Simulation summary

[B2GP-PLYP-D3(BJ)//ωB97X-D3(BJ)] gas-phase dissociative ionization e⁻ + Mo(O)EtCl → MoOCl + C2H5⁺ + 2 e⁻ (remark: not checked against measurements; a ground state's spin is unsure): thermochemical threshold energy at 0 K = 10.82 eV
[PBE0-D3(BJ)//ωB97X-D3(BJ)] gas-phase ion-pair formation e⁻ + Hf(NMe2)2(OMe) → Hf(NMe2)(OMe)⁺ + NMe2⁻ + e⁻ (remark: not checked against measurements): thermochemical threshold energy at 0 K = 9.09 eV
[PBE0-D3(BJ)//ωB97X-D3(BJ)] gas-phase DEA reaction MnH(CO)5 + e⁻ → Mn(CO)5 + H⁻ (remark: not checked against measurements): thermochemical threshold energy at 0 K = 2.08 eV
[r2SCAN-D4//ωB97X-D3(BJ)] the gas-phase dissociative electron attachment e⁻ + Sc(OMe)3 → Sc(OMe)2 + OCH3⁻ (remark: not checked against measurements): thermochemical threshold energy at 0 K = 3.29 eV
[PBE0-D3(BJ)//ωB97X-D3(BJ)] gas-phase dissociative electron attachment e⁻ + TaF4(NHtBu) → TaF3(NHtBu)⁻ + F (remark: not checked against measurements): thermochemical threshold energy at 0 K = 4.86 eV
[PBE0-D3(BJ)//ωB97X-D3(BJ)] gas-phase ion-pair formation e⁻ + Rh(Me-amd)2 → Rh(Me-amd)⁺ + Me-amd⁻ + e⁻, Me-amd: N,N'-dimethylacetamidinato (remark: not checked against measurements): thermochemical threshold energy at 0 K = 8.55 eV
[r2SCAN-D4//ωB97X-D3(BJ)] the gas-phase ion-pair formation e⁻ + Zn(CH2tBu)Cl → Zn(CH2tBu)⁺ + Cl⁻ + e⁻ (remark: not checked against measurements): thermochemical threshold energy at 0 K = 7.87 eV
[ωB97M-V//ωB97X-D3(BJ)] gas-phase dissociative electron attachment e⁻ + GeCpCl3 → GeCpCl2⁻ (rearranged) + Cl (remark: not checked against measurements): thermochemical threshold energy at 0 K = 0.44 eV
[ωB97M-V//ωB97X-D3(BJ)] gas-phase dissociative ionization e⁻ + SnMeBr → SnMe + Br⁺ + 2 e⁻ (remark: not checked against measurements): thermochemical threshold energy at 0 K = 15.07 eV
[B2GP-PLYP-D3(BJ)//ωB97X-D3(BJ)] the gas-phase dissociative ionization e⁻ + Sn(OH)(dmamp) → Sn(dmamp) + OH⁺ + 2 e⁻, dmamp: 1-dimethylamino-2-methyl-2-propoxo (remark: not checked against measurements): thermochemical threshold energy at 0 K = 17.10 eV
[PBE0-D3(BJ)//ωB97X-D3(BJ)] electron-impact fragmentation of MoBr(CO) gas into the anion MoBr⁻ and the cation CO⁺ (remark: not checked against measurements): thermochemical threshold energy at 0 K = 14.26 eV
[ωB97M-V//ωB97X-D3(BJ)] the gas-phase dissociative ionization e⁻ + CF3OCF=CF2 → CF3O⁺ (much stretched) + C2F3 + 2 e⁻, parent molecule: perfluoro(methyl vinyl ether) (remark: DFT may falsely share the charge between the ion's pieces): thermochemical threshold energy at 0 K = 17.59 eV